DFT results

formula, case, functional, remark, result
a-HfO2 (6.7 OH/nm²), "inhibitor layer of FC6H4NH2 (bound by FC6H4NH2 + OH* → C6H5NF* + H2O), 1.19 nm² cell", rev-vdW-DF2//r2SCAN+rVV10, r2SCAN+rVV10 missed its lab check on layers' densities and losses; one patch of a glass that a learned potential made, saturation coverage (until sites run out or further molecules gain over 0.5 eV less than the first) 4.2 molecules per nm²
bare Ru(0001) surface, "tricarbonyl(trimethylenemethane)ruthenium adsorbed on a full inhibitor layer of diethyl disulfide (bound by Et2S2 → 2 C2H5S*; 2.5 per nm²), less one molecule per cell,, 1.57 nm² cell", r2SCAN+rVV10, -, shortest distance from the molecule's C to the surface's Ru 2.14 Å; height of the precursor's Ru above the undisturbed layer's top heavy atom 0.4 Å; net Bader charge of the adsorbed molecule -0.85 e
bare Cu(111) surface, "(ethylcyclopentadienyl)(pyrrolyl)ruthenium adsorbed on a full inhibitor layer of aniline (bound by aniline → C6H6N* + ½ H2; 5.4 per nm²), 1.48 nm² cell", r2SCAN+rVV10, -, shortest distance from the molecule's H to an inhibitor's C 2.65 Å; height of the precursor's Ru above the undisturbed layer's top heavy atom 4.0 Å; net Bader charge of the adsorbed molecule 0.00 e
"TiN(111), with a full layer of O in the places of the next N, and H on one O in three, carrying the product of O-H* + CoCp(CO)2 → O-Co(CO)2* + CpH", "reaction Co(CO)2* + H2 → Co(CO)(H2)* + CO, 0.93 nm² cell, gas at 10 Pa", transition-state theory on optB88-vdW//r2SCAN+rVV10, not checked against measurements; includes a rearrangement of the surface; the precursor's own reaction is doubtful, "log10 of the net rate per site in s⁻¹, ignoring competing reactions (150 °C) -8.8; log10 of the net rate per site in s⁻¹, ignoring competing reactions (250 °C) -6.4; log10 of the net rate per site in s⁻¹, ignoring competing reactions (350 °C) -4.9; log10 of the net rate per site in s⁻¹, ignoring competing reactions (450 °C) -3.8"
bare W(110) surface, "reaction MoF6 → MoF5* + F* at a full inhibitor layer of aniline (bound by aniline → C6H6N* + ½ H2; 2.7 per nm²), 1.48 nm² cell", r2SCAN+rVV10, "not checked against measurements; from a constrained structure, not a true saddle", "transition-state energy (relative to the separated reactants) -2.13 eV; activation barrier (from the adsorbed state) 0.41 eV; shift of the transition-state energy by the inhibitor (inhibited less uninhibited surface, each at its best site) 1.11 eV"
amorphous SiO2 with 4.1 OH per nm², "reaction O-H* + Ir(acac)3 → O-Ir(acac)2* + Hacac (Ir(acac)3 = tris(acetylacetonato)iridium) at a full inhibitor layer of (dimethylamino)trimethylsilane (bound by SiMe3(NMe2) + H* → SiC3H9* + C2H7N; 2.8 per nm²), less one molecule per cell,, 1.45 nm² cell, gas at 10 Pa", transition-state theory on HSE06-D3(BJ)//r2SCAN+rVV10, not checked against measurements; one patch of a glass that a learned potential made; the slab has a lower form; with estimated vibrations, log10 of the rate constant of desorption of the gaseous product in s⁻¹ (250 °C) 12.3